RuIr2Co2, (0001)-oriented film, thickness ≈ 10 Å, indices referred to the ordered cell, Cu substituted for the outermost Ir by DFT (r2SCAN) (remark: doubtful) => vacuum work function 4.44 eV